First-principles data

Formula  Space group  Method  Ni(II) ³T2 crystal-field band energy [eV]  ³T1(F) crystal-field transition energy of divalent nickel [eV]  Ni²⁺ ³A_2 → ³T_1(P) transition energy [eV]
rhombohedral magnesium metavanadate  R-3, rhombohedral  NEVPT2  1.09  1.86  3.45